Calculated properties

monoclinic Sc3Au2AlZn3 (space group Cm, monoclinic) / r2SCAN-L (remark: doubtful: it includes the strain energy of another functional's geometry) / energy of mixing from Sc3Au2Zn4 and Sc3Au2Al4 in the C2/m structure: -6.657 meV/atom